First-principles data

Within r2SCAN+rVV10, a-Sb41Se28Te31 (remark: a learned potential made the glass; its conductivities tend to be high) is found to have a Cahill-Pohl minimum thermal conductivity at 300 K of 0.25 W/(m K), a Cahill-Pohl minimum thermal conductivity at high temperature of 0.26 W/(m K), a longitudinal speed of sound of 2.28 km/s and a transverse speed of sound of 1.24 km/s.
a-Nb0.62Ti0.2Si0.07Te0.11O2.31 was studied in r2SCAN+rVV10 (remark: a learned potential made the glass), where its Cahill-Pohl minimum thermal conductivity at 300 K equals 0.86 W/(m K), its Cahill-Pohl minimum thermal conductivity at high temperature equals 0.95 W/(m K), its longitudinal speed of sound equals 4.70 km/s and its transverse speed of sound equals 2.62 km/s.
Within r2SCAN+rVV10, amorphous Zn67Ge28Al5 oxide (remark: a learned potential made the glass) is found to have a Cahill-Pohl minimum thermal conductivity at 300 K of 0.96 W/(m K), a Cahill-Pohl minimum thermal conductivity at high temperature of 1.1 W/(m K), a longitudinal speed of sound of 5.17 km/s and a transverse speed of sound of 2.63 km/s.
a-Nb0.35Ti0.07Te0.58O2.175 was studied in r2SCAN+rVV10 (remark: a learned potential made the glass), where its Cahill-Pohl minimum thermal conductivity at 300 K equals 0.70 W/(m K), its Cahill-Pohl minimum thermal conductivity at high temperature equals 0.75 W/(m K), its longitudinal speed of sound equals 3.72 km/s and its transverse speed of sound equals 2.17 km/s.
Within r2SCAN+rVV10, a-Ge25Sb45Se14Te16 (remark: a learned potential made the glass; its conductivities tend to be high) is found to have a Cahill-Pohl minimum thermal conductivity at 300 K of 0.31 W/(m K), a Cahill-Pohl minimum thermal conductivity at high temperature of 0.32 W/(m K), a longitudinal speed of sound of 2.68 km/s and a transverse speed of sound of 1.47 km/s.
a-In0.78Al0.13Mg0.09O1.455 was studied in r2SCAN+rVV10 (remark: a learned potential made the glass), where its Cahill-Pohl minimum thermal conductivity at 300 K equals 0.93 W/(m K), its Cahill-Pohl minimum thermal conductivity at high temperature equals 1.0 W/(m K), its longitudinal speed of sound equals 5.13 km/s and its transverse speed of sound equals 2.59 km/s.
a-Si–C–N–H (43 at.% Si, 9 at.% C, 27 at.% N and 21 at.% H, mass density 2.401 g cm⁻³) was studied in r2SCAN+rVV10 (remark: a learned potential made the glass), where its Cahill-Pohl minimum thermal conductivity at 300 K equals 1.4 W/(m K), its Cahill-Pohl minimum thermal conductivity at high temperature equals 1.9 W/(m K), its longitudinal speed of sound equals 8.21 km/s and its transverse speed of sound equals 4.88 km/s.
a-Ga17Sb15Se6Te62 was studied in r2SCAN+rVV10 (remark: a learned potential made the glass; its conductivities tend to be high), where its Cahill-Pohl minimum thermal conductivity at 300 K equals 0.25 W/(m K), its Cahill-Pohl minimum thermal conductivity at high temperature equals 0.26 W/(m K), its longitudinal speed of sound equals 2.32 km/s and its transverse speed of sound equals 1.26 km/s.
a-Ge23Se47Te30 was studied in r2SCAN+rVV10 (remark: a learned potential made the glass; its conductivities tend to be high), where its Cahill-Pohl minimum thermal conductivity at 300 K equals 0.24 W/(m K), its Cahill-Pohl minimum thermal conductivity at high temperature equals 0.24 W/(m K), its longitudinal speed of sound equals 2.12 km/s and its transverse speed of sound equals 1.14 km/s.
a-Ge44S36Sb20 was studied in r2SCAN+rVV10 (remark: a learned potential made the glass; its conductivities tend to be high), where its Cahill-Pohl minimum thermal conductivity at 300 K equals 0.44 W/(m K), its Cahill-Pohl minimum thermal conductivity at high temperature equals 0.46 W/(m K), its longitudinal speed of sound equals 3.31 km/s and its transverse speed of sound equals 1.89 km/s.
amorphous Si95Mg5 oxynitride with 16% N was studied in r2SCAN+rVV10 (remark: a learned potential made the glass; the cells have voids), where its Cahill-Pohl minimum thermal conductivity at 300 K equals 1.1 W/(m K), its Cahill-Pohl minimum thermal conductivity at high temperature equals 1.4 W/(m K), its longitudinal speed of sound equals 6.48 km/s and its transverse speed of sound equals 3.87 km/s.
Within r2SCAN+rVV10, a-Si0.64Mg0.29Al0.07O1.675 (remark: a learned potential made the glass) is found to have a Cahill-Pohl minimum thermal conductivity at 300 K of 1.2 W/(m K), a Cahill-Pohl minimum thermal conductivity at high temperature of 1.4 W/(m K), a longitudinal speed of sound of 6.39 km/s and a transverse speed of sound of 3.69 km/s.
Within r2SCAN+rVV10, a-Ge37Se45Si18 (remark: a learned potential made the glass; its conductivities tend to be high) is found to have a Cahill-Pohl minimum thermal conductivity at 300 K of 0.41 W/(m K), a Cahill-Pohl minimum thermal conductivity at high temperature of 0.42 W/(m K), a longitudinal speed of sound of 3.15 km/s and a transverse speed of sound of 1.81 km/s.
Within r2SCAN+rVV10, a-Ge31Sb36Se33 (remark: a learned potential made the glass; its conductivities tend to be high) is found to have a Cahill-Pohl minimum thermal conductivity at 300 K of 0.34 W/(m K), a Cahill-Pohl minimum thermal conductivity at high temperature of 0.34 W/(m K), a longitudinal speed of sound of 2.73 km/s and a transverse speed of sound of 1.53 km/s.
Within r2SCAN+rVV10, a-B51C14N35 (mass density 2.341 g cm⁻³) (remark: a learned potential made the glass) is found to have a Cahill-Pohl minimum thermal conductivity at 300 K of 1.8 W/(m K), a Cahill-Pohl minimum thermal conductivity at high temperature of 3.2 W/(m K), a longitudinal speed of sound of 11.0 km/s and a transverse speed of sound of 6.38 km/s.
amorphous Hf70La23Si7 oxynitride with 43% N was studied in r2SCAN+rVV10 (remark: a learned potential made the glass), where its Cahill-Pohl minimum thermal conductivity at 300 K equals 0.84 W/(m K), its Cahill-Pohl minimum thermal conductivity at high temperature equals 0.92 W/(m K), its longitudinal speed of sound equals 4.69 km/s and its transverse speed of sound equals 2.45 km/s.